Calculated properties

- hexagonal cadmium selenide (P6_3mc), Zn substituting for Cd at the I2 intrinsic stacking fault on (0001), q = 0, with respect to the same defect in the bulk: HSE06 on r2SCAN geometries (VASP) (remark: not checked against measurements) site energy ΔE in a cubic stacking environment, 0.4 Å from the centre of the planar defect towards the cation-terminated face -0.003 eV, site energy at 3.1 Å from the fault center toward the anion face (cubic stacking) -0.001 eV
- cubic molybdenum (Im-3m), lead as a solute on the (110) face, surface: vicinal (5 4 -1) (no reconstruction), step-edge direction: [1-11], terrace width: 11.5 Å, coverage: 1 Pb per 8.1 Å of step, reference: Pb substituted for top-layer Mo at mid-terrace: DFT (PBEsol) (remark: not checked against measurements; the guest largely left this site as it relaxed) site energy for substitution of a top-layer Mo atom at the foot of the step 1.49 eV
- Ag (Fm-3m), Cu on Ag's site at the intrinsic stacking fault on (111), relative to its site in the bulk: RPBE on rescaled r2SCAN geometries (VASP) (remark: not checked against measurements) E_site at d = 1.2 Å from the fault center (hexagonal layer) 0.005 eV, E_site at d = 3.6 Å from the fault center (cubic layer) 0.003 eV, E_site at d = 5.9 Å from the fault center (cubic layer) 0.000 eV
- cubic carbon (Fd-3m), copper interstitial at an intrinsic-type stacking fault with (111) fault plane, charge state +1, relative to its most stable bulk site: PBEsol on rescaled r2SCAN geometries (VASP) (remark: not checked against measurements) relative energy of the site adjacent to 6 carbon atoms at a distance of 1.1 Å from the middle of the fault -1.199 eV